Calculated properties

r2SCAN predicts that a tetragonal AuZr(100) slab [P4/mmm] has a surface energy γ of 1.70 J/m^2.
r2SCAN predicts that Na2Zn2Se3 [C2/c] has a calculated band gap of 2.16 eV.